GGA-PBEsol predicts that a single Co adatom on Ru(0001) with Mg in a quarter of its top layer (remark: the added element's arrangement is assumed) has a nearest-neighbor Ru distance at the saddle point of the minimum-barrier hop of 2.18 Å, a height h at the TS of the most favorable hop, above the top atom of the clean surface of 1.32 Å, a q_Bader(TS), lowest-barrier hop of -0.15 e and a Hirshfeld spin moment (absolute value) of the diffusing adatom at the top of the lowest hopping barrier of 1.79 μB.